Calculated properties

When the Zr_Ga^× defect (11-fold site) in ZrMnGa5 in P4/mmm, No. 123 (28-atom supercell, referenced to the pure elements) is calculated with MACE-MPA-0 (machine-learned potential), the formation energy is 0.22 eV.
When the Au_i^× defect in ordered AuIn0.5Al1.5 in P-4m2, No. 115 (24-atom supercell, referenced to the pure elements) is calculated with rev-vdW-DF2 (remark: doubtful: it includes the strain energy of another functional's geometry), the formation energy is 0.92 eV.
When the Li_i^× defect in Si6Ge5Sn in Pm, No. 6 (24-atom supercell, referenced to the pure elements) is calculated with r²SCAN, the formation energy is 0.27 eV.
We ran r²SCAN on the Vac_O^× defect in CoCNO2H5Cl2 in C2/c, No. 15 (48-atom supercell, referenced to the pure elements) (remark: doubtful: it includes the strain energy of another functional's geometry) and found that its formation energy is 4.17 eV.
We ran OFR2 on the Vac_W^× defect (site 2 of 2) in TiW2NbO8 in Pmmm, No. 47 (36-atom supercell, referenced to the pure elements) (remark: doubtful: it includes the strain energy of another functional's geometry) and found that its formation energy is -0.22 eV.
When a neutral F vacancy (site 1 of 2) in Nb2F5 in Im-3m (42-atom cell, Nb-rich) is calculated with HSE (remark: doubtful: it includes the strain energy of another functional's geometry), the formation energy is 1.11 eV.
We ran PET-MAD-S 1.6 (machine-learned potential) on a neutral In-on-Zn antisite (4-fold site) in La2Zn3InAl4 in P-4m2 (30-atom cell, from the pure elements) and found that its formation energy is 0.02 eV.
We ran r²SCAN on the Vac_Te^× defect (site 1 of 4) in MgCd5Te6 in R3, No. 146 (24-atom supercell, referenced to the pure elements) and found that its formation energy is 3.04 eV.
We ran GGA-PBEsol on the Ti_Te^× defect in Ti3Te in Pm-3n, No. 223 (Ti-rich case, periodic cell with 32 atoms) and found that its formation energy is 0.01 eV.
We ran HSE on a neutral Sb vacancy (site 1 of 4) in Al3PSb2 in Pm (48-atom cell, from the pure elements) (remark: doubtful: it includes the strain energy of another functional's geometry) and found that its formation energy is 3.40 eV.
We ran r²SCAN on a neutral Sc vacancy (site 2 of 4) in Sc5In3N8 in P2/m (32-atom cell, from the pure elements) and found that its formation energy is 9.83 eV.
We ran r2SCAN+rVV10 on the Vac_O^× defect (next to 1 Ge) in La2GeMoO8 in I-4, No. 82 (24-atom supercell, referenced to the pure elements) and found that its formation energy is 4.41 eV.
We ran PET-OMat-S (machine-learned potential) on the S_i^× defect in MnGa2S2Se2 in P1, No. 1 (35-atom supercell, referenced to the pure elements) and found that its formation energy is 1.39 eV.
We ran HSE on the Cu_i^× defect in KAs4O6Br in P6/mmm, No. 191 (36-atom supercell, referenced to the pure elements) (remark: doubtful: it includes the strain energy of another functional's geometry) and found that its formation energy is 2.67 eV.
When the H_i^× defect in ordered W0.5Mo0.5 in P4/nmm, No. 129 (W-rich case, periodic cell with 32 atoms) is calculated with N12 (remark: doubtful: it includes the strain energy of another functional's geometry), the formation energy is 0.64 eV.
We ran r²SCAN on the Vac_Cd^× defect (next to 4 Se) in Mg2Cd4S3Se3 in P3m1, No. 156 (48-atom supercell, referenced to the pure elements) and found that its formation energy is 4.07 eV.